Simulation summary

Within r²SCAN+rVV10, Zn(iPr)2 adsorbed on bare Cu(111) (coverage 0.67 per nm², intact) (remark: at best metastable, as a reacted form is lower in r2SCAN+rVV10) is found to have a d_min(Zn_ads-Cu_surf) of 2.45 Å, a d_min(C_ads-Cu_surf) of 2.38 Å, a largest adsorption-induced change in Zn-C bond length of 0.158 Å and a maximum adsorption-induced C–C bond length change of -0.011 Å.